Simulation summary

With r2SCAN+rVV10//rev-vdW-DF2, we obtain for C6H6 adlayer on Al-terminated Al3Ti(110) (simulation cell of 1.4 nm² in the surface plane) (remark: not checked against measurements; the surface itself rearranges; at best metastable in rev-vdW-DF2; a forced packing, past saturation) an average adsorption energy per adsorbate at a coverage of 4.3 nm⁻² (negative if bound) of 1.28 eV.
Calculations on magnesium diffusion via vacancies in nickel monosilicide in Pnma (Si sublattice, paired with V_Si, lattice parameters b < a < c) with RPBE on r2SCAN geometries (remark: not checked against measurements; an upper bound; activation energies built on it missed their lab check) yield an activation energy for migration in the [010] direction of 1.33 eV, an upper bound on the migration barrier for three-dimensional diffusion of 1.59 eV and an energy of the highest solute–vacancy exchange transition state above the lowest-energy solute–vacancy pair of 0.26 eV.
Calculations on the (B_Si–N_O) defect complex in low quartz (silica) (charge 0, spin 1, about C1 symmetry, nucleus: B with 3 O at 1.42 to 1.43 Å and 1 N at 1.63 Å, part of the defect, 1.63 Å from the atom with the most spin) with HSE06 hybrid DFT (remark: the ground state is unsure; HSE06, which gave the structure, may spread the hole too far; in a test radical the isotropic part was over 25% off the all-electron value) yield an a_iso(¹¹B) of -11.8 MHz and a dipolar hyperfine coupling T of ¹¹B (A∥ = a_iso + 2T) of 2.61 MHz.
Calculations on Si–O bond cleavage by aqueous OH⁻ in the low-k organosilicate cluster model Si(CH3)(OH)2-OSiH3 (3 additional explicit water molecules, 1 M etchant, associative mechanism) with ωB97M-V/SMD//B3LYP-D4 (remark: this method missed its lab check) yield an effective activation Gibbs energy at 25 °C (maximum rise above the lowest preceding minimum, reactants included) of 62.5 kJ/mol, a log10 of the per-bond transition state theory rate in s⁻¹ at 25 °C in 1 M etchant of 1.8 and a log_10 of the per-bond second-order Eyring rate constant (M⁻¹ s⁻¹) at 25 °C in the dilute limit of 4.2.
With one-shot HSE06 on r2SCAN+rVV10 orbitals and geometries, we obtain for the 6-cation-layer brookite TiO2(001) slab in vacuum (indexed with a = 9.2 Å, b = 5.4 Å, c = 5.1 Å, clean slab biaxially strained by +2%) (remark: not checked against measurements; one-shot gaps come out too wide in this compound; the k-mesh can miss a band edge) a mean of the top- and bottom-surface EAs of 3.86 eV and a calculated band-gap energy (counting any surface states) of 4.4 eV.
With LAK + Landauer transport, we obtain for the (31-41) boundary between twin-related grains of close-packed hexagonal Os (remark: the same calculation in r2SCAN missed its lab check) a resistance–area product (RA) of 1.79 fΩ m², an electron reflection coefficient R (mean) of 67.1 % and a Landauer conductance per unit area of 0.3758 ×10¹⁵ S/m².
Calculations on a Si_i center in cubic yttrium oxide in Ia-3 with G0W0 from r2SCAN + r2SCAN relaxation energies (remark: a lower state may be missing; the host's gap may be too narrow; not converged with the cell's size; not checked against measurements) yield a transition level (0/+2) above Ev of 4.55 eV.
Calculations on Cl-doped amorphous Ga-Zn-O (one Cl_O, Ga:Zn = 1:2) (O site originally coordinated by four Zn atoms at 1.90, 1.92, 1.95 and 2.04 Å) with r2SCAN meta-GGA (remark: a learned potential made the glass; not checked against measurements; one site in one model; includes a lasting rearrangement of the glass) yield a reaction energy for filling the oxygen vacancy with ½Cl2 (charge state 0 → +1, Fermi level at the CBM, negative if favorable) of -2.08 eV and a reaction energy for filling the oxygen vacancy with ½Cl2 (charge state +2 → +1, Fermi level at the CBM, negative if favorable) of -2.32 eV.